First-principles data

HSE06 with spin-orbit coupling run on calcium bismuth selenide CaBi₂Se₄ [R3̄m] finished: offset of the lowest direct bandgap above the fundamental bandgap (HSE06 hybrid functional with spin–orbit interaction) = 0.00 eV, HSE06 band gap reduction due to spin-orbit coupling = 0.75 eV
HSE06 with spin-orbit coupling run on nickel hafnium sulfide NiHf₂S₄ [P3̄m1] finished: offset of the lowest direct bandgap above the fundamental bandgap (HSE06 hybrid functional with spin–orbit interaction) = 0.00 eV, HSE06 band gap reduction due to spin-orbit coupling = 0.01 eV
HSE06 with spin-orbit coupling run on CuIn2PS2 [I-4m2] finished: offset of the lowest direct bandgap above the fundamental bandgap (HSE06 hybrid functional with spin–orbit interaction) = 0.00 eV, HSE06 band gap reduction due to spin-orbit coupling = 0.00 eV
HSE06 with spin-orbit coupling run on copper gold iodide Cu₃AuI₄ [P4̄3m] finished: offset of the lowest direct bandgap above the fundamental bandgap (HSE06 hybrid functional with spin–orbit interaction) = 0.00 eV, HSE06 band gap reduction due to spin-orbit coupling = 0.23 eV
HSE06 with spin-orbit coupling run on silver copper iodide AgCu₄I₅ [I4̄] finished: offset of the lowest direct bandgap above the fundamental bandgap (HSE06 hybrid functional with spin–orbit interaction) = 0.00 eV, HSE06 band gap reduction due to spin-orbit coupling = 0.23 eV
HSE06 with spin-orbit coupling run on strontium cadmium arsenide Sr₂Cd₂As₃ [C2/m] finished: offset of the lowest direct bandgap above the fundamental bandgap (HSE06 hybrid functional with spin–orbit interaction) = 0.05 eV, HSE06 band gap reduction due to spin-orbit coupling = 0.02 eV
HSE06 with spin-orbit coupling run on silver tantalum telluride Ag₃TaTe₄ [P4̄3m] finished: offset of the lowest direct bandgap above the fundamental bandgap (HSE06 hybrid functional with spin–orbit interaction) = 0.50 eV, HSE06 band gap reduction due to spin-orbit coupling = 0.15 eV
HSE06 with spin-orbit coupling run on indium aluminum antimonide InAl₃Sb₄ [Pmn2₁] finished: offset of the lowest direct bandgap above the fundamental bandgap (HSE06 hybrid functional with spin–orbit interaction) = 0.00 eV, HSE06 band gap reduction due to spin-orbit coupling = 0.23 eV
HSE06 with spin-orbit coupling run on Pb6Y2HfSn2Te13 [P-1] finished: offset of the lowest direct bandgap above the fundamental bandgap (HSE06 hybrid functional with spin–orbit interaction) = 0.12 eV, HSE06 band gap reduction due to spin-orbit coupling = 0.45 eV
HSE06 with spin-orbit coupling run on BeGeSi2As2 [Cmc21] finished: offset of the lowest direct bandgap above the fundamental bandgap (HSE06 hybrid functional with spin–orbit interaction) = 0.09 eV, HSE06 band gap reduction due to spin-orbit coupling = 0.06 eV
HSE06 with spin-orbit coupling run on beryllium telluride (BeTe) [F4̄3m] finished: offset of the lowest direct bandgap above the fundamental bandgap (HSE06 hybrid functional with spin–orbit interaction) = 1.74 eV, HSE06 band gap reduction due to spin-orbit coupling = 0.31 eV
HSE06 with spin-orbit coupling run on potassium palladium sulfide K₂Pd₃S₄ [Fmmm] finished: offset of the lowest direct bandgap above the fundamental bandgap (HSE06 hybrid functional with spin–orbit interaction) = 0.16 eV, HSE06 band gap reduction due to spin-orbit coupling = 0.00 eV
HSE06 with spin-orbit coupling run on CuHgBeAlTe4 [Pc] finished: offset of the lowest direct bandgap above the fundamental bandgap (HSE06 hybrid functional with spin–orbit interaction) = 0.07 eV, HSE06 band gap reduction due to spin-orbit coupling = 0.26 eV
HSE06 with spin-orbit coupling run on SrPd3O4 [Pm-3n] finished: offset of the lowest direct bandgap above the fundamental bandgap (HSE06 hybrid functional with spin–orbit interaction) = 0.00 eV, HSE06 band gap reduction due to spin-orbit coupling = 0.08 eV
HSE06 with spin-orbit coupling run on monoclinic InSe [C2/m] finished: offset of the lowest direct bandgap above the fundamental bandgap (HSE06 hybrid functional with spin–orbit interaction) = 0.29 eV, HSE06 band gap reduction due to spin-orbit coupling = 0.01 eV
HSE06 with spin-orbit coupling run on Ba₅Ge₂N₆ [C2/m] finished: offset of the lowest direct bandgap above the fundamental bandgap (HSE06 hybrid functional with spin–orbit interaction) = 0.06 eV, HSE06 band gap reduction due to spin-orbit coupling = 0.01 eV
HSE06 with spin-orbit coupling run on copper zinc aluminum telluride CuZnAlTe₃ [Cm] finished: offset of the lowest direct bandgap above the fundamental bandgap (HSE06 hybrid functional with spin–orbit interaction) = 0.02 eV, HSE06 band gap reduction due to spin-orbit coupling = 0.16 eV
HSE06 with spin-orbit coupling run on bismuth orthoborate (BiBO₃) [Cc] finished: offset of the lowest direct bandgap above the fundamental bandgap (HSE06 hybrid functional with spin–orbit interaction) = 0.12 eV, HSE06 band gap reduction due to spin-orbit coupling = 0.70 eV
HSE06 with spin-orbit coupling run on LaBiOSe2 [P4/nmm] finished: offset of the lowest direct bandgap above the fundamental bandgap (HSE06 hybrid functional with spin–orbit interaction) = 0.00 eV, HSE06 band gap reduction due to spin-orbit coupling = 0.59 eV
HSE06 with spin-orbit coupling run on KBiTe2 [R-3m] finished: offset of the lowest direct bandgap above the fundamental bandgap (HSE06 hybrid functional with spin–orbit interaction) = 0.09 eV, HSE06 band gap reduction due to spin-orbit coupling = 0.80 eV
HSE06 with spin-orbit coupling run on sodium copper antimonide Na₂CuSb [Cmcm] finished: offset of the lowest direct bandgap above the fundamental bandgap (HSE06 hybrid functional with spin–orbit interaction) = 0.28 eV, HSE06 band gap reduction due to spin-orbit coupling = 0.03 eV
HSE06 with spin-orbit coupling run on barium strontium copper telluride BaSrCu₄Te₄ [P2₁/m] finished: offset of the lowest direct bandgap above the fundamental bandgap (HSE06 hybrid functional with spin–orbit interaction) = 0.02 eV, HSE06 band gap reduction due to spin-orbit coupling = 0.17 eV
HSE06 with spin-orbit coupling run on silver copper iodide AgCu₃I₄ [P4̄3m] finished: offset of the lowest direct bandgap above the fundamental bandgap (HSE06 hybrid functional with spin–orbit interaction) = 0.00 eV, HSE06 band gap reduction due to spin-orbit coupling = 0.23 eV
HSE06 with spin-orbit coupling run on In₂Li₂Se₃Te [Pm] finished: offset of the lowest direct bandgap above the fundamental bandgap (HSE06 hybrid functional with spin–orbit interaction) = 0.13 eV, HSE06 band gap reduction due to spin-orbit coupling = 0.15 eV
HSE06 with spin-orbit coupling run on indium selenide InSe₃ [P1] finished: offset of the lowest direct bandgap above the fundamental bandgap (HSE06 hybrid functional with spin–orbit interaction) = 0.09 eV, HSE06 band gap reduction due to spin-orbit coupling = 0.07 eV
HSE06 with spin-orbit coupling run on Al₃As₂GaSb₂ [P4̄m2] finished: offset of the lowest direct bandgap above the fundamental bandgap (HSE06 hybrid functional with spin–orbit interaction) = 0.02 eV, HSE06 band gap reduction due to spin-orbit coupling = 0.21 eV
HSE06 with spin-orbit coupling run on Al₂As₂CuGaS₂ [P4̄m2] finished: offset of the lowest direct bandgap above the fundamental bandgap (HSE06 hybrid functional with spin–orbit interaction) = 0.00 eV, HSE06 band gap reduction due to spin-orbit coupling = 0.05 eV
HSE06 with spin-orbit coupling run on Bi₂LiNaSe₂Te₂ [R3̄m] finished: offset of the lowest direct bandgap above the fundamental bandgap (HSE06 hybrid functional with spin–orbit interaction) = 0.06 eV, HSE06 band gap reduction due to spin-orbit coupling = 0.84 eV
HSE06 with spin-orbit coupling run on anti-K2NiF4-type Bi₂Ca₄O finished: offset of the lowest direct bandgap above the fundamental bandgap (HSE06 hybrid functional with spin–orbit interaction) = 0.34 eV, HSE06 band gap reduction due to spin-orbit coupling = 0.57 eV
HSE06 with spin-orbit coupling run on Bi2SeS2 [R-3m] finished: offset of the lowest direct bandgap above the fundamental bandgap (HSE06 hybrid functional with spin–orbit interaction) = 0.00 eV, HSE06 band gap reduction due to spin-orbit coupling = 0.73 eV
HSE06 with spin-orbit coupling run on CsTh2As2P [P-3m1] finished: offset of the lowest direct bandgap above the fundamental bandgap (HSE06 hybrid functional with spin–orbit interaction) = 0.06 eV, HSE06 band gap reduction due to spin-orbit coupling = 0.05 eV
HSE06 with spin-orbit coupling run on chalcopyrite lithium indium ditelluride finished: offset of the lowest direct bandgap above the fundamental bandgap (HSE06 hybrid functional with spin–orbit interaction) = 0.00 eV, HSE06 band gap reduction due to spin-orbit coupling = 0.29 eV